Calculated properties

Crystal, Symmetry, Theory, Result
C6H8GdNO9S, P-1, r²SCAN+rVV10, average Bader charge of N -1.34 e; average Bader charge of H 0.43 e; average Bader charge of Gd 2.33 e; average Bader charge of C 0.59 e; average Bader charge of O -1.34 e; average Bader charge of S 4.08 e
C9H20N2O4, Cmc21, r²SCAN+rVV10, average Bader charge of C 0.11 e; average Bader charge of H 0.11 e; average Bader charge of O -0.74 e; average Bader charge of N -0.11 e
rock-salt CsF, Fm-3m, r2SCAN meta-GGA, average Bader charge of Cs 0.89 e; average Bader charge of F -0.89 e
C₂Y, C2/m, r2SCAN meta-GGA, average Bader charge of Y 1.85 e; average Bader charge of C -0.92 e